| Formula | Symmetry | Case | Functional | Remark | Relative contribution of atomic layer 6 from the top to the ballistic conductance [%] | Relative contribution of atomic layer 7 from the top to the ballistic conductance [%] | Relative contribution of atomic layer 8 from the top to the ballistic conductance [%] | Relative contribution of atomic layer 9 from the top to the ballistic conductance [%] |
|---|---|---|---|---|---|---|---|---|
| Cu | Fm-3m | free-standing 1.14 nm thick (110) film, 9 atomic layers, with 5.5 N atoms/nm² adsorbed in an ordered layer on the top face, 300 K, current along [1-10], by projection on atomic spheres | r2SCAN | the adsorbed layer is unstable against desorbing as molecules | 9.7 | 10.8 | 9.9 | 10.1 |